Simulation summary

[r2SCAN meta-GGA] Sr₂Ag₂Zn₁₅ (space group R3̄m): field gradient Vzz (Sr) = 0.00 ×10²¹ V/m², field gradient Vzz (Ag) = 5.91 ×10²¹ V/m², field gradient's asymmetry (Ag) = 0.00
[r2SCAN meta-GGA] LaRu₂B₆ (space group Immm): field gradient Vzz (La) = 7.35 ×10²¹ V/m², field gradient's asymmetry (La) = 0.85, quadrupole coupling size (La) = 36.6 MHz, highest NQR line (La) = 7.24 MHz, field gradient Vzz (Ru) = -3.88 ×10²¹ V/m², field gradient's asymmetry (Ru) = 0.89
[r²SCAN+rVV10] LaAsTe (space group Pnma): field gradient Vzz (La) = -1.62 ×10²¹ V/m², field gradient's asymmetry (La) = 0.38, quadrupole coupling size (La) = 8.05 MHz, highest NQR line (La) = 1.70 MHz, field gradient Vzz (As) = -30.2 ×10²¹ V/m², field gradient's asymmetry (As) = 0.38
[r²SCAN+rVV10] AlAs₃S₅Cl₄ (space group P2₁/m): field gradient Vzz (Al) = -0.49 ×10²¹ V/m², field gradient's asymmetry (Al) = 0.32, quadrupole coupling size (Al) = 1.74 MHz, highest NQR line (Al) = 0.511 MHz
[r2SCAN meta-GGA] CsKSb₂O₄ (space group C2): field gradient Vzz (Cs) = 7.77 ×10²¹ V/m², field gradient's asymmetry (Cs) = 0.45, quadrupole coupling size (Cs) = 0.645 MHz, highest NQR line (Cs) = 0.135 MHz, field gradient Vzz (K) = -3.52 ×10²¹ V/m², field gradient's asymmetry (K) = 0.45
[r2SCAN meta-GGA] Sr₂Mg₃ (space group Cmce): field gradient Vzz (Sr) = -1.78 ×10²¹ V/m², field gradient's asymmetry (Sr) = 0.84, quadrupole coupling size (Sr) = 13.1 MHz, highest NQR line (Sr) = 2.06 MHz
[r²SCAN+rVV10] CsBa₂PaS₅ (space group Immm): field gradient Vzz (Cs) = 7.09 ×10²¹ V/m², field gradient's asymmetry (Cs) = 0.26, quadrupole coupling size (Cs) = 0.588 MHz, highest NQR line (Cs) = 0.125 MHz, field gradient Vzz (Ba) = -5.99 ×10²¹ V/m², field gradient's asymmetry (Ba) = 0.65
[r2SCAN meta-GGA] Ti3NbIr (space group P-1): field gradient Vzz (Nb) = -5.19 ×10²¹ V/m², field gradient's asymmetry (Nb) = 0.56, quadrupole coupling size (Nb) = 40.1 MHz, highest NQR line (Nb) = 6.52 MHz
[r2SCAN meta-GGA] YCo₄As₂ (space group P4₂/mnm): field gradient Vzz (Y) = -3.17 ×10²¹ V/m², field gradient's asymmetry (Y) = 0.39, field gradient Vzz (Co) = -1.47 ×10²¹ V/m², field gradient's asymmetry (Co) = 0.93, quadrupole coupling size (Co) = 14.9 MHz, highest NQR line (Co) = 2.89 MHz
[r²SCAN+U] Na₂Co₃Cl₈ (space group R3̄m): field gradient Vzz (Na) = -0.62 ×10²¹ V/m², field gradient's asymmetry (Na) = 0.00, quadrupole coupling size (Na) = 1.55 MHz, highest NQR line (Na) = 0.777 MHz, field gradient Vzz (Co) = 8.28 ×10²¹ V/m², field gradient's asymmetry (Co) = 0.59
[r²SCAN+rVV10] TlCaYCl₆ (space group P3̄1c): field gradient Vzz (Tl) = 0.76 ×10²¹ V/m², field gradient's asymmetry (Tl) = 0.00, field gradient Vzz (Ca) = 0.35 ×10²¹ V/m², field gradient's asymmetry (Ca) = 0.00, quadrupole coupling size (Ca) = 0.350 MHz, highest NQR line (Ca) = 0.075 MHz
[r2SCAN meta-GGA] Ti₆CoTe₂ (space group P6̄2m): field gradient Vzz (Co) = 5.76 ×10²¹ V/m², field gradient's asymmetry (Co) = 0.00, quadrupole coupling size (Co) = 58.5 MHz, highest NQR line (Co) = 12.5 MHz, field gradient Vzz (Te) = -5.57 ×10²¹ V/m², field gradient's asymmetry (Te) = 0.00
[r2SCAN meta-GGA] K₄(O₂)₆Br (space group Im3̄): field gradient Vzz (K) = 1.32 ×10²¹ V/m², field gradient's asymmetry (K) = 0.02, quadrupole coupling size (K) = 1.92 MHz, highest NQR line (K) = 0.962 MHz, field gradient Vzz (Br) = -0.018 ×10²¹ V/m², field gradient's asymmetry (Br) = 0.59
[r2SCAN meta-GGA] ScTiAg₄Al₂ (space group P4/mmm): field gradient Vzz (Sc) = 0.25 ×10²¹ V/m², field gradient's asymmetry (Sc) = 0.00, quadrupole coupling size (Sc) = 1.32 MHz, highest NQR line (Sc) = 0.283 MHz, field gradient Vzz (Ti) = 0.07 ×10²¹ V/m², field gradient's asymmetry (Ti) = 0.00
[r2SCAN meta-GGA] Ho2PdGe6 (space group Amm2): field gradient Vzz (Pd) = -3.61 ×10²¹ V/m², field gradient's asymmetry (Pd) = 0.21, quadrupole coupling size (Pd) = 57.6 MHz, highest NQR line (Pd) = 17.1 MHz
[r²SCAN+U] RbNpCl5 (space group C2/c): field gradient Vzz (Rb) = -0.94 ×10²¹ V/m², field gradient's asymmetry (Rb) = 0.85, quadrupole coupling size (Rb) = 3.03 MHz, highest NQR line (Rb) = 1.69 MHz
[r2SCAN meta-GGA] NaLaMgH₆ (space group P3): field gradient Vzz (Na) = -0.011 ×10²¹ V/m², field gradient's asymmetry (Na) = 0.00, quadrupole coupling size (Na) = 0.026 MHz, highest NQR line (Na) = 0.013 MHz, field gradient Vzz (La) = -9.76 ×10²¹ V/m², field gradient's asymmetry (La) = 0.00
[r²SCAN+U] RbK2UBr6 (space group R3): field gradient Vzz (Rb) = 1.15 ×10²¹ V/m², field gradient's asymmetry (Rb) = 0.00, quadrupole coupling size (Rb) = 3.73 MHz, highest NQR line (Rb) = 1.86 MHz
[r2SCAN meta-GGA] ScZrAu₂ (space group Pm): field gradient Vzz (Sc) = 0.78 ×10²¹ V/m², field gradient's asymmetry (Sc) = 0.56, quadrupole coupling size (Sc) = 4.15 MHz, highest NQR line (Sc) = 0.860 MHz, field gradient Vzz (Zr) = 1.29 ×10²¹ V/m², field gradient's asymmetry (Zr) = 0.76
[r2SCAN meta-GGA] Ba₅IrAg₂ (space group C2/c): field gradient Vzz (Ag) = 3.97 ×10²¹ V/m², field gradient's asymmetry (Ag) = 0.64
[r2SCAN meta-GGA] LiZnF3 (space group R3c): field gradient Vzz (Li) = 0.047 ×10²¹ V/m², field gradient's asymmetry (Li) = 0.00, quadrupole coupling size (Li) = 0.046 MHz, highest NQR line (Li) = 0.023 MHz, field gradient Vzz (Zn) = 0.96 ×10²¹ V/m², field gradient's asymmetry (Zn) = 0.00
[r2SCAN meta-GGA] MnGa2S4 (space group P-42m): field gradient Vzz (Mn) = -2.89 ×10²¹ V/m², field gradient's asymmetry (Mn) = 0.00, quadrupole coupling size (Mn) = 23.0 MHz, highest NQR line (Mn) = 6.91 MHz, field gradient Vzz (Ga) = -0.52 ×10²¹ V/m², field gradient's asymmetry (Ga) = 0.86
[r2SCAN meta-GGA] La₃Fe₄Si₄ (space group I4̄3m): field gradient Vzz (La) = -24.6 ×10²¹ V/m², field gradient's asymmetry (La) = 0.00, quadrupole coupling size (La) = 122 MHz, highest NQR line (La) = 26.2 MHz, field gradient Vzz (Fe) = -3.15 ×10²¹ V/m², field gradient's asymmetry (Fe) = 0.00
[r²SCAN+rVV10] Rb2TeS (space group Pnma): field gradient Vzz (Rb) = -3.32 ×10²¹ V/m², field gradient's asymmetry (Rb) = 0.98, quadrupole coupling size (Rb) = 10.7 MHz, highest NQR line (Rb) = 6.15 MHz, field gradient Vzz (Te) = 102 ×10²¹ V/m², field gradient's asymmetry (Te) = 0.00